DFT results

At the r2SCAN+rVV10 level, the (103) surface of tetragonal RhPt₂ (I4/mmm) shows a surface energy σ of 2.22 J/m2.

According to r2SCAN+rVV10, the (213) surface of tetragonal Cu₂PtAl (I-4m2) has a surface energy σ of 1.94 J/m2.

According to GGA-PBEsol, the (001) surface of monoclinic La₂CeYTi₂O₁₀ (Pm) has a surface energy σ of 0.41 J/m2.

At the r²SCAN level, the (001) surface of Ta3O2 (P4/mmm) shows a surface energy σ of 1.75 J/m2.

According to r²SCAN, the (110) surface of Pb3CdRu4O14 (C2) has a surface energy σ of 0.90 J/m2.

At the r2SCAN+rVV10 level, the (331) surface of double perovskite Cs₂NaScBr₆ (remark: perhaps lowered by a distortion) shows a surface energy σ of 0.32 J/m2.

According to r²SCAN, the (111) surface of monoclinic Ag₂Mg₃Cd₂I₁₂ (P2/m) has a surface energy σ of 0.11 J/m2.

At the r2SCAN+rVV10 level, the (001) surface of LiSr3AlSb2Se2 (P21/c) shows a surface energy σ of 0.63 J/m2.

At the r²SCAN level, the (110) surface of tetragonal Sc₅MgCu₄ (P4/m) shows a surface energy σ of 1.48 J/m2.

According to r²SCAN, the (10-10) surface of hexagonal Ba₃Ta₆Si₄O₂₆ (P-62m) has a surface energy σ of 1.15 J/m2.

According to r2SCAN+rVV10, the (21-31) surface of rhombohedral RbBa₆SrBi₃Te₃ (R3) (remark: may be polar) has a surface energy σ of 0.62 J/m2.

According to r²SCAN, the (331) surface of cubic Cu₆ZnO₈ (Fm-3m) has a surface energy σ of 0.95 J/m2.

At the r2SCAN+rVV10 level, the (110) surface of GaAlTe3 (Cc) (remark: may be polar) shows a surface energy σ of 0.56 J/m2.

According to r²SCAN, the (110) surface of Mn3Fe (Pmmm) has a surface energy σ of 1.77 J/m2.

At the r2SCAN+rVV10 level, the (001) surface of tetragonal Zn₂SnSiAs₄ (I-42m) shows a surface energy σ of 0.75 J/m2.

At the r²SCAN level, the (11-20) surface of trigonal Fe₂Co (P-3m1) shows a surface energy σ of 2.68 J/m2.

According to r2SCAN+rVV10, the (105) surface of CuAl3PN5 (P-421m) has a surface energy σ of 2.71 J/m2.

At the r²SCAN level, the (121) surface of Ta3Ni4Si4 (Immm) (no spin) shows a surface energy σ of 1.90 J/m2.

At the r²SCAN level, the (001) surface of monoclinic MnPd₁₅S₁₆ (C2/m) shows a surface energy σ of 1.02 J/m2.

At the GGA-PBEsol level, the (102) surface of orthorhombic ReFeB₄ (Pmma) shows a surface energy σ of 3.38 J/m2.

According to r2SCAN+rVV10, the (102) surface of orthorhombic RbReO₄ (Pnma) has a surface energy σ of 0.27 J/m2.

According to r²SCAN, the (100) surface of orthorhombic Pt₄InGe₃ (Cmc2₁) has a surface energy σ of 1.21 J/m2.

According to GGA-PBEsol, the (111) surface of orthorhombic Os₂GeSi₂ (Pbcn) has a surface energy σ of 2.27 J/m2.

At the r²SCAN level, the (101) surface of tetragonal Al₂SiSe (I-42d) (remark: may be polar) shows a surface energy σ of 0.91 J/m2.

At the r²SCAN level, the (211) surface of tetragonal MnSi₂ (I4/mmm) shows a surface energy σ of 1.71 J/m2.

At the r²SCAN level, the (101) surface of tetragonal Ga₂BAs₃ (P4₂/mnm) shows a surface energy σ of 0.59 J/m2.

At the r²SCAN level, the (221) surface of orthorhombic NaTi₂N₃ (Cmc2₁) shows a surface energy σ of 1.64 J/m2.

At the r2SCAN+rVV10 level, the (01-12) surface of rhombohedral MgIn₃As₃Te (R3m) shows a surface energy σ of 0.67 J/m2.

At the r²SCAN level, the (010) surface of monoclinic Cu₂SiSe₃ (Cc) shows a surface energy σ of 0.55 J/m2.

According to r²SCAN, the (001) surface of monoclinic Li₂FeO₂ (C2/m) has a surface energy σ of 0.57 J/m2.

At the r²SCAN level, the (001) surface of tetragonal SrNi₇Al₈ (P4/mmm) (spin-restricted) shows a surface energy σ of 1.25 J/m2.

At the r2SCAN+rVV10 level, the (11-1) surface of monoclinic Cs₃InS₃ (C2/m) shows a surface energy σ of 0.23 J/m2.